Calculated properties

At the HSE06 level, orthorhombic WNb2O6 [C222] shows a calculated band gap of 0.00 eV.